First-principles data

## ScAl₃C₃ (P6₃/mmc, #194), +0.75% biaxial strain in the (0001) plane
PET-OMAD-S (machine-learned potential) results
minimum optical phonon frequency ω_min at the Γ point (imaginary modes negative): 74.92 1/cm

## magnesium germanium nitride (MgGeN₂) (R3m, #160), +0.8% biaxial strain in the (0001) plane
PBEsol results
minimum optical phonon frequency ω_min at the Γ point (imaginary modes negative): 153.8 1/cm

## rock-salt lanthanum arsenide, +4.5% biaxial strain in the (001) plane
PBE results
minimum optical phonon frequency ω_min at the Γ point (imaginary modes negative): 70.91 1/cm

## Si5C3 (P-43m), +3% biaxial strain in the (001) plane
Tersoff (force field) results
minimum optical phonon frequency ω_min at the Γ point (imaginary modes negative): 300.3 1/cm

## InScAl₂N₄ (Pm, #6)
PET-OMat-S (machine-learned potential) results
minimum optical phonon frequency ω_min at the Γ point (imaginary modes negative): 128.0 1/cm

## Ga₈P₅As₃ (Pm, #6)
PET-OMat-S (machine-learned potential) results
minimum optical phonon frequency ω_min at the Γ point (imaginary modes negative): 51.86 1/cm

## L12 PtNi₃ (Pm3̄m, #221)
PET-OMat-S (machine-learned potential) results
minimum optical phonon frequency ω_min at the Γ point (imaginary modes negative): 152.9 1/cm

## OsGe (P2₁3, #198)
PBEsol results
minimum optical phonon frequency ω_min at the Γ point (imaginary modes negative): 94.92 1/cm

## InGaScAlS6 (Cm)
SevenNet-0 (machine-learned potential) results
minimum optical phonon frequency ω_min at the Γ point (imaginary modes negative): 62.44 1/cm

## ScCu₂ (I4/mmm, #139), -1.6% biaxial strain in the (001) plane
PET-MAD-S 1.6 (machine-learned potential) results
minimum optical phonon frequency ω_min at the Γ point (imaginary modes negative): 165.8 1/cm

## HfTiGe₂ (Cmmm, #65)
PET-MAD-S 1.6 (machine-learned potential) results
minimum optical phonon frequency ω_min at the Γ point (imaginary modes negative): -47.02 1/cm

## Cd₃Hg₃S₅Se (P3m1, #156)
MACE-MPA-0 (machine-learned potential) results
minimum optical phonon frequency ω_min at the Γ point (imaginary modes negative): 16.73 1/cm

## WMoS4 (P-6m2), -2% biaxial strain in the (0001) plane
PBE+D3(BJ) results
minimum optical phonon frequency ω_min at the Γ point (imaginary modes negative): 34.62 1/cm
mean clamped-ion dielectric constant: 12.06

## gallium selenide (GaSe), two-dimensional (2D) nanosheet
LAK results
minimum optical phonon frequency ω_min at the Γ point (imaginary modes negative): 100.5 1/cm

## Cd₃Se₂Te (Cmc2₁, #36)
bond-order (force field) results
minimum optical phonon frequency ω_min at the Γ point (imaginary modes negative): 48.46 1/cm

## LaGa₃ (Pm3̄m, #221)
r2SCAN results
minimum optical phonon frequency ω_min at the Γ point (imaginary modes negative): -82.92 1/cm